Computed values

Task: estimate the rev-vdW-DF2 result for the elementary step PFO* + * → PO* + F* on Rh(111).
Answer: length of the breaking P-F bond in the transition state 2.22 Å, absolute value of the transition-state imaginary frequency, frozen slab 216 cm⁻¹, Bader charge on the adsorbate in the transition state (net) -0.36 e and ZPE correction to the forward barrier -0.04 eV

Task: estimate the r2SCAN+rVV10 result for a shorted capacitor of wurtzite Al0.67Sc0.33N (0001) on Ti-ended TiN(111) and under Al(111) (8 cation planes thick, ordered alloy with zigzag chains of the rarer cation, rock-salt TiN and fcc Al strained to fit the film, abrupt single-domain model, polarized toward the top interface, planes counted from the interface that the polarization points away from) (remark: not checked against measurements; the bottom electrode is strained by up to 5.6%).
Answer: Fermi-level density of states of cation layer 7 0.0091 per eV per cation and Fermi-level density of states of cation layer 8 0.058 per eV per cation

Q: What does ωB97X-D3(BJ) give for the transition state of the gas-phase oxygen transfer Ru(PhEt) + N2O → RuO(PhEt) + N2 (triplet path, step 1 of 2; PhEt: ethylbenzene)?
A: The N-O internuclear distance for the bond broken in going from reactants to products is 1.24 Å, the MBO(N–O) for the bond broken during the reaction is 1.51, the Ru-O bond distance (bond that forms during the reaction) is 3.21 Å and the bond order (Mayer) of the Ru–O bond formed on going from reactants to products is 0.09.

Q: What does PBEsol on HSE06 geometries give for a C–H defect pair (C_{O}–Hᵢ) in baddeleyite (ZrO₂) (charge 0, spin 1/2, on the O site with 3 Zr at a mean 2.09 Å, about C1 symmetry, nucleus: Zr with 6 O at 2.10 to 2.24 Å, 1 C at 2.21 Å and 1 H at 2.25 Å, 2.21 Å from the atom with the most spin) (remark: this charge is never the stable one; the sign means little, as η is near 1)?
A: The ⁹¹Zr quadrupole coupling constant CQ is 20.3 MHz.

Task: estimate the RPBE//rev-vdW-DF2 result for the elementary step CHCO* + * → CH* + CO* on Mo(321) (remark: not checked against measurements).
Answer: reaction energy with each species adsorbed separately -0.04 eV

Task: estimate the ωB97M-V//ωB97X-D3(BJ) result for gas-phase cleavage of the parent ion NiFCl⁺ into the fragment ion NiCl⁺ and atomic F (remark: not checked against measurements; a ground state's spin is unsure).
Answer: ΔE of dissociation at 0 K 2.14 eV

Task: estimate the r2SCAN+rVV10 result for the etch step (*CH2)SiF2(CH3) + HCl(g) → *CH3 + SiClF2(CH3)(g) (HCl breaking the last Si-C back bond) on hydroxylated α-cristobalite SiO₂(101) (4.9 OH/nm², single silanols) (periodic slab with a lateral area of 1.63 nm²) (remark: charges from the smooth valence density).
Answer: transition-state Bader charge q of the reacting carbon atom -1.11 e, transition-state Bader charge q of the reacting silicon atom 2.99 e, transition-state Bader charge q of the reacting chlorine atom -0.69 e and transition-state Bader charge q of the reacting hydrogen atom 0.07 e

Task: estimate the r2SCAN+rVV10 result for t-HfO₂ (space group P42/nmc) with 6.25% La on cation sites, 1.56% compensating V_O and 1.56% uncompensated V_O, each per O site (no applied stress, one SQS realization with cell contents Hf₃₀La₂O₆₂) (remark: the tetragonal cell is distorted, and is tetragonal only on average).
Answer: effective coordination number around La 7.7, average bond length of La 2.438 Å, effective coordination number around Hf 6.5, average bond length of Hf 2.134 Å, effective coordination number around O 3.4 and average bond length of O 2.145 Å

Q: What does LAK + Landauer transport give for Cu substituting for Al at the (211) twin boundary in θ-CuAl2 (2.71 solute atoms/nm²) (remark: the same calculation in r2SCAN missed its lab check on pure metals' clean boundaries; may include another fault beside the boundary; may not be converged)?
A: The excess specific resistance relative to the clean boundary is 0.179 fΩ m², the specific resistance is 1.13 fΩ m², the ⟨R⟩, average electron reflection probability is 51.2 % and the Landauer conductance divided by cross-sectional area is 0.4548 ×10¹⁵ S/m².

Q: What does DFT (r2SCAN) give for an extra Cl atom in amorphous WSi2 (in one cell, at the most stable site, with nearby atoms W 2.38, W 2.45, Si 2.92 Å away) (remark: a most stable site has a host atom moved to another place, and a lower one may have been missed; a learned potential made the glass)?
A: The ν_min of the three Cl modes (host fixed) is 230 cm⁻¹, the ν2 of Cl (fixed host, ν1 ≤ ν2 ≤ ν3) is 280 cm⁻¹ and the highest of the three Cl vibrational frequencies with host atoms fixed is 337 cm⁻¹.

Q: What does hybrid DFT (HSE06) give for O-site P (P_{O}) in InGaZnO₄ [P2/m] (with an ordered cation distribution, O site with local environment 3 In + 1 Zn, mean neighbour distance 2.12 Å, net spin moment 0 μB when the charge is +7 and 1 μB when it is +6, in a metastable geometry when it is +6) (remark: it has rearranged away from the named sites; one charge is never the lowest (negative U); an unsure charge correction)?
A: The ε(7+/6+) − Ev is 1.79 eV and the Ec − ε(7+/6+) is 1.22 eV.

Q: What does r2SCAN + T-matrix and Boltzmann transport give for a vacancy on O's site in monoclinic HfO2 [P21/c] (threefold O site, charge +2, no free-carrier scattering, 1e20 defects/cm³, averaged over directions) (remark: this method missed its lab check on dopants that give free carriers; the defect's scattering is probably a little low; the host's anharmonic force constants fit less well than usual; a lower structure may have been missed; this charge state may not be the stable one)?
A: The lattice thermal conductivity at 300 K with a boundary scattering length of 20 nm is 4.65 W m⁻¹ K⁻¹, the lattice thermal conductivity at 300 K with a boundary scattering length of 100 nm is 6.93 W m⁻¹ K⁻¹ and the lattice thermal conductivity at 300 K with a boundary scattering length of 1000 nm is 9.52 W m⁻¹ K⁻¹.